Simulation summary

r²SCAN+rVV10 predicts that Ag2 Mg1 S3 Se1 Sn1 (Cm, no. 8) has a mass per unit volume of 4.56 g/cc, an energy above the lowest-energy combination of other phases of 61 meV atom⁻¹ and an atomization energy per atom of 3.56 eV/atom. r2SCAN gives ordered CuGaTe0.5Se1.5 (C2, no. 5) a mass per unit volume of 5.66 g/cc, an energy above the lowest-energy combination of other phases of 14 meV atom⁻¹ and an atomization energy per atom of 3.42 eV/atom. r²SCAN+rVV10 gives tin disulfide (SnS2) (I-42d, no. 122) a mass per unit volume of 3.74 g/cc, an energy above the lowest-energy combination of other phases of 108 meV atom⁻¹ and an atomization energy per atom of 3.62 eV/atom. In experiments on SnS2 (P-3m1), the cohesive energy is 3.49 eV per atom (heats of formation). In experiments on SnS2 (berndtite, P-3m1), the density is 4.5 g/cm³ (synthetic). r²SCAN+rVV10 predicts that 1T-molybdenum disulfide (P-3m1, no. 164) has a mass per unit volume of 4.96 g/cc, an energy above the lowest-energy combination of other phases of 293 meV atom⁻¹, an atomization energy per atom of 4.73 eV/atom and a DOS at the Fermi level of 0.37 per eV per atom. Experiment gives MoS2 (P63/mmc) a cohesive energy of 5.13 eV per atom (heats of formation). Experiment gives MoS2 (hexagonal, molybdenite, P63/mmc) a density of 5.06 g/cm³ (288 K). r2SCAN predicts that Cd2 O8 Ti3 (P63mc, no. 186) has a mass per unit volume of 5.12 g/cc, an energy above the lowest-energy combination of other phases of 60 meV atom⁻¹ and an atomization energy per atom of 5.66 eV/atom. r²SCAN+rVV10 gives Sr2Hf7O16 (R-3) a mass per unit volume of 8.99 g/cc, an energy above the lowest-energy combination of other phases of 6 meV atom⁻¹ and an atomization energy per atom of 7.65 eV/atom. r2SCAN predicts that Ta12Al8C3P (R32) (no spin) has a mass per unit volume of 11.15 g/cc, an atomization energy per atom of 6.77 eV/atom and a DOS at the Fermi level of 0.383 per eV per atom. r2SCAN gives C40 VGe2 (P6422) a mass per unit volume of 7.52 g/cc, an energy above the lowest-energy combination of other phases of 95 meV atom⁻¹, an atomization energy per atom of 4.27 eV/atom and a DOS at the Fermi level of 0.38 per eV per atom. r2SCAN gives Bi1 In1 Ni2 O6 (R3, no. 146) a mass per unit volume of 7.78 g/cc, an energy above the lowest-energy combination of other phases of 50 meV atom⁻¹, an atomization energy per atom of 4.37 eV/atom and a DOS at the Fermi level of 0.02 per eV per atom. r²SCAN+rVV10 predicts that S2 Se1 Zn3 (Cc, no. 9) has a mass per unit volume of 4.62 g/cc, an energy above the lowest-energy combination of other phases of 6 meV atom⁻¹ and an atomization energy per atom of 3.24 eV/atom. r²SCAN+rVV10 predicts that S2 Sb2 Te1 (Pnma, no. 62) has a mass per unit volume of 4.93 g/cc, an energy above the lowest-energy combination of other phases of 30 meV atom⁻¹ and an atomization energy per atom of 3.07 eV/atom. r2SCAN predicts that Sc3 Tc1 (P63/mmc, no. 194) has a mass per unit volume of 4.84 g/cc, an energy above the lowest-energy combination of other phases of 138 meV atom⁻¹, an atomization energy per atom of 4.63 eV/atom and a DOS at the Fermi level of 0.63 per eV per atom.